With r²SCAN+rVV10, we obtain for a surface Y atom (bonded to 5 O, and to Cl of the adsorbate; 1.3 Å below the adsorbate-free surface's top heavy atom; one of 2 alike) beside intact adsorbed MoO2Cl2 on bixbyite Y2O3 exposing an adsorbate-free (111) plane (θ = 0.52 nm⁻²) (remark: partly dissociated, with a bond stretched by over 18%; at best metastable, as a reacted form is lower) a smallest bond length d(Y–O) of 2.13 Å, a maximum Y–O bond length of 2.51 Å and an interatomic distance of the Y-Cl bond (substrate to adsorbate) of 2.77 Å. Calculations on the surface step Ir(acac)3* → Ir(CH3C(O)CC(CH3)O)(acac)2* + H* on a slab of Ir(111) carrying 3.7 preadsorbed NH per nm² (1.61 nm² cell, acac: acetylacetonate) with harmonic transition-state theory on rev-vdW-DF2 (remark: this method missed its lab check on clean surfaces' barriers; the layer has a lower arrangement that the search missed; the layer rearranges into a higher form than its reference, and a lower one may exist; the search may have missed a lower arrangement of the layer; may be too fast, as any rise to the separated fragments isn't counted) yield a 200 °C forward rate constant, log10(k/s⁻¹) of 7.9, a 300 °C forward rate constant, log10(k/s⁻¹) of 8.9 and a 400 °C forward rate constant, log10(k/s⁻¹) of 9.6. With r²SCAN+rVV10, we obtain for the band of the Si-O stretch of OH bonded to Si (mixed with the motion of the slab's own bonds; bend of OH bonded to Si; the higher in wavenumber of 2 such; 4 modes per cell) at the reacting site after the step O-H* + MoCl5 → O-MoCl4* + HCl on α-cristobalite SiO2(101) surface with 4.9 single silanol groups per nm² (cell area 1.6 nm²) (remark: such values missed their lab check in r2SCAN+rVV10; the product may have lower forms) an intensity-weighted band center in the harmonic approximation of 979 cm⁻¹ and an ω_harm (D in place of H) of 941 cm⁻¹. With ωB97M-V/SMD//B3LYP-D4, we obtain for Si-Si bond oxidation by H2SO5 in water (silicon cluster model SiH2(OH)-SiH3) (multi-step oxidation pathway, 3 extra explicit waters, 1 mol L⁻¹ pre-associated etchant) (remark: this method missed its lab check) an E_elec(RC) rel. to isolated reactants of -36.3 kJ/mol, a relative electronic energy of TS1 (Si–O formation and H transfer, separated reactants set to zero) of 21.7 kJ/mol, a ΔE_el(separated reactants → intermediate adduct) of -6.6 kJ/mol, an electronic energy of the second transition state relative to the separated reactants (Si-O forms, Si-Si breaks, O-O breaks and 2 H transfers) of 36.7 kJ/mol and an E_elec(PC) rel. to isolated reactants of -584.4 kJ/mol. Calculations on the surface reaction SiH3CH3* → SiH2CH3* + H* over NiSi(111) (Ni/Si termination) at an iPr-dad coverage of 0.6 per nm² (1.54 nm² cell, iPr-dad: 1,4-diisopropyl-1,4-diazabutadiene) with optB88-vdW//rev-vdW-DF2 (remark: the same calculation in rev-vdW-DF2 missed its lab check on clean surfaces' barriers; the saddle is mainly another motion than the bond's breaking) yield a reverse activation energy relative to the separately adsorbed products of 1.47 eV and an apparent activation barrier, referenced to the gas-phase reactant of -0.18 eV. With HSE06 ΔSCF, we obtain for a Zr atom (bonded to 1 H at 2.05 Å and 6 O at 2.05 to 2.42 Å; bonded to the added H; 1.4 Å into the orthorhombic Hf0.5Zr0.5O2 from the interface) at an O vacancy with added H (charge +1; 0.4 Å into the orthorhombic Hf0.5Zr0.5O2 from the interface) in a stack of o-Hf0.5Zr0.5O2(100) on a-SiO2 (remark: atoms' shifts narrowly missed their lab check; one small model of the interface; the alloy is an ordered stand-in; includes a wider rearrangement of the stack) a zirconium 3d binding-energy shift relative to the mean line inside defect-free orthorhombic Hf0.5Zr0.5O2 of 0.61 eV. With rev-vdW-DF2, we obtain for the reaction SiH3CH3* → CH3* + SiH3* on Si-terminated tetragonal MoSi2(112) precovered with 3.6 (Cp) per nm² (surface cell area 1.65 nm²) (remark: this method missed its lab check on clean surfaces' barriers; the barrier may be too high, as the path starts above the reactants' lowest state; the layer rearranges into a higher form than its reference, and a lower one may exist; the search may have missed a lower arrangement of the layer) a transition-state energy relative to the adsorbed reactant of 2.55 eV and an apparent activation barrier, referenced to the gas-phase reactant of 2.25 eV. Calculations on F on O's site in hexagonal La2O3 (P-3m1) (on the O site with 6 La neighbours at a mean 2.73 Å, net spin 0 μB at charge +1 and 1 μB at charge 0) with DFT-HSE06 (remark: such energies were too low in their lab check) yield a Franck-Condon photoionization energy for electron release from charge 0 of 1.26 eV.